[DD-PBE0 on HSE06 geometries] monoclinic ZrO2 (P21/c), Ge on Zr's site next to Nb on Zr's site, charge 0, spin 1/2, about C1 symmetry, nucleus: Zr with 7 O at 2.05 to 2.28 Å, 3.65 Å from the atom with the most spin (remark: not checked against measurements; this charge is never the stable one): e²qQ/h (⁹¹Zr) = -20.0 MHz